Calculated properties

formula & space group & functional & remark & energy of mixing from Ni4Au2Ag3 and Ni4Au2Cu3 in the C2/m structure [meV/atom] \\
\hline
Ni-Au-Cu-Ag compound Ni4Au2Cu2Ag & Cm & HSE06 & doubtful: it includes the strain energy of another functional's geometry & 5.980 \\